Computed values

When GaAl4N2P3 in I-4m2 is calculated with DFT-PBEsol, the elastic constant C44 is 76.21 GPa, the Poisson's ratio (Hill average) is 0.282, the Vickers hardness (empirical estimate) is 8.788 GPa, the longitudinal speed of sound in a polycrystal is 7.792 km/s, the transverse speed of sound in a polycrystal is 4.292 km/s and the elastic Debye temperature is 568.8 K.
When a neutral missing Ru atom (v_Ru) (site 1 of 2) in Ti5Ru4Ga in P4/mmm (simulation box of 40 atoms) is calculated with DFT-HSE06, the density of states within about 0.4 eV of the Fermi level is 0.337 states/eV per atom.
We ran DFT-PBEsol on the (10-10) surface of YIrBi in P-62m (19.7 Å thick layer) and found that its density of states within about 0.2 eV of the Fermi level is 0.543 states/eV per atom.
When C on the O site (C_O) (3-fold site) in M-YTaO4 (C doping level: 12.5%) is calculated with BEEF-vdW, the computed gap between filled and empty levels is 0.809 eV.
When ScMo2In4 in I4/mmm is calculated with HISS, the volume is 20 Å³ per atom.
We ran PBEsol+DMFT on the (100) surface of MnNi2Zn in I4/mmm (5.6 Å thick layer) and found that its largest lasting moment of a d shell in the paramagnet is 3.788 μB and its largest instantaneous moment of a d shell is 3.880 μB.
We ran DFT-HSE06 on a neutral missing Cl atom (v_Cl) (site 6 of 8) in W6PCl17 in Imm2 (simulation box of 24 atoms) and found that its net spin moment of the cell is 1 μB and its largest spin moment on one atom is 0.738 μB.
We ran PET-OMat-S (machine-learned potential) on RuCo4InGa2 in I4/mmm and found that its formation energy is 0.0 eV per atom.